Simulation summary

Q: What does DFT-r2SCAN give for cubic CoBe4Ga (No. 216)?
A: The compression modulus is 161 GPa.

Task: estimate the DFT-r2SCAN result for tetragonal MnPd4H (No. 123).
Answer: compression modulus 165 GPa

Task: estimate the DFT-r2SCAN result for trigonal Mn3ReO8 (No. 164).
Answer: compression modulus 133 GPa

Q: What does r2SCAN+U give for cubic Fe3CrO6 (No. 206)?
A: The compression modulus is 207 GPa.